We ran SCAN+rVV10 on a (001) slab of orthorhombic lead cadmium telluride Pb2CdTe3 (Immm, No. 71) (13.2 Å film) and found that its electron affinity (EA) is 4.0 eV.
When a (100) slab of monoclinic Ba4SbI5 (C2/m, No. 12) (10.1 Å film) is calculated with optPBE-vdW, the electron affinity (EA) is 2.8 eV.
When a (001) slab of monoclinic calcium niobium nitride Ca2NbN3 (C2/c, No. 15) (10.5 Å film) is calculated with DFT-PBEsol, the electron affinity (EA) is 1.9 eV.
We ran TM on a (010) slab of orthorhombic Cd2MgSTe2 (Imm2, No. 44) (19.9 Å film) and found that its electron affinity (EA) is 4.0 eV.
We ran DFT-r2SCAN on the (11-20) surface of Cs2LiIrBr6 (P-3m1) (7.4 Å film) and found that its electron affinity (EA) is 3.2 eV.
When a (100) slab of tetragonal Zn2CdSTe2 (I-4m2, No. 119) (8.4 Å film) is calculated with DFT-HSE06, the electron affinity (EA) is 3.6 eV.
We ran TASK on a freestanding sheet of rhombohedral SbSeCl (R-3m, No. 166) (5 layers) (remark: doubtful) and found that its electron affinity (EA) is 4.7 eV.
When a freestanding sheet of monoclinic ordered W0.5Mo0.5S1.5Se0.5 (Cm, No. 8) (2 layers) is calculated with EV93 (remark: doubtful), the electron affinity (EA) is 4.3 eV.
We ran DFT-HSE06 on the (010) surface of Cd2STe (Pmc21) (7.5 Å film) and found that its electron affinity (EA) is 4.0 eV.
When the (11-20) surface of In3Al2N2P3 (R3m) (3.8 Å film) is calculated with rMS-RPBEl, the electron affinity (EA) is 3.5 eV.
We ran DFT-HSE06 on a (100) slab of orthorhombic ordered HgSe0.6Te0.4 (Imm2, No. 44) (8.9 Å film) (remark: doubtful: the cells may differ in a second way, such as a distortion that only some of them made, so their differences needn't come from the stated change) and found that its electron affinity (EA) is 4.3 eV.
When the (11-20) surface of RaCa2As2 (P-3m1) (9.7 Å film) is calculated with DFT-HSE06, the electron affinity (EA) is 2.4 eV.
We ran rVV10 on a sheet of Bi2Te3 (Pnma) (1 layer) and found that its electron affinity (EA) is 4.4 eV. Experiment gives Bi2Te3 (R-3m) an electron affinity of 5.2 eV.
When a (010) slab of orthorhombic strontium copper oxide Sr3Cu2O5 (Immm, No. 71) (3.9 Å film) is calculated with vdW-DF-cx, the electron affinity (EA) is 3.4 eV.
When a sheet of YHBrI (R3m) (3 layers) is calculated with r2SCAN+D3(BJ) (remark: doubtful), the electron affinity (EA) is 3.2 eV.
We ran DFT-r2SCAN on a (001) slab of monoclinic lead ruthenium bismuth oxide Pb2RuBiO6 (P21/c, No. 14) (8.3 Å film) (remark: not the ground state) and found that its electron affinity (EA) is 4.0 eV.
We ran HISS on O_N in a sheet of AlB2N3 (16.7% O) (remark: doubtful) and found that its electron affinity (EA) is 2.4 eV.
We ran MGGAC on a (11-20) slab of trigonal Cd3STe2 (P3m1, No. 156) (11.1 Å film) and found that its electron affinity (EA) is 3.8 eV.
We ran DFT-r2SCAN on the (11-20) surface of CsZnInCl6 (P312) (9.7 Å film) and found that its electron affinity (EA) is 3.6 eV.
We ran HSEsol on a freestanding sheet of rhombohedral hafnium sulfide HfS2 (R-3m, No. 166) (1 layer) and found that its electron affinity (EA) is 5.0 eV.
We ran DFT (LDA) on a (11-20) slab of rhombohedral ordered ZnS0.5Te0.5 (R3m, No. 160) (4.0 Å film) and found that its electron affinity (EA) is 3.4 eV.
We ran DFT-HSE06 on a (10-10) slab of hexagonal Al3AsSb2 (P63mc, No. 186) (3.7 Å film) and found that its electron affinity (EA) is 3.4 eV.
We ran DFT-r2SCAN on a (010) slab of monoclinic Bi2AgSe3Cl (P21/m, No. 11) (8.2 Å film) and found that its electron affinity (EA) is 4.2 eV.
When a (010) thin film of beryllium zinc selenide BeZnSe2 (about 8 Å thick ({110} on the underlying cubic axes)) is calculated with vdW-DF2, the electron affinity (EA) is 3.9 eV.